According to PET-OMat-S (machine-learned potential), InGa3Al2P6 [P-4m2] (-3% biaxial strain in the (110) plane, other dimensions held) has a strain energy of 22.02 meV per atom and a mean in-plane stress (negative in compression) of -5.762 GPa. According to GGA-PBEsol, Ir3Rh [C2/m] has a D(E) averaged from about 0.2 eV below to about 0.2 eV above EF of 0.972 states/eV per atom. According to rigid-ion Morse (force field), SnSiO4 [Fmmm] has a volume of 23 Å³/atom. At the LAK level, BaCaTi2O6 [Cmcm] (remark: doubtful) shows a hole eff. mass (directional harmonic avg.) of 1.640 m0. According to GGA-PBE, Bi2RuAlO6 [Fm-3m] (external pressure of 2 GPa) (remark: doubtful) has a magnetic moment per atom of 0.1 μB per atom. According to GFN1-xTB (tight binding), In4P3As [R3m] ((0001) biaxial strain, ε = -2%) has a strain energy of 7.586 meV per atom and a mean in-plane stress (negative in compression) of -2.272 GPa. At the DFT-LDA level, RePt9 [P-6m2] (at 6 GPa) shows a calculated energy gap of 0.0 eV. At the AM05 level, LiPb2O6I [Fm-3m] ((111) biaxial strain, ε = +3%) shows a conduction-band effective mass of 0.88 m0.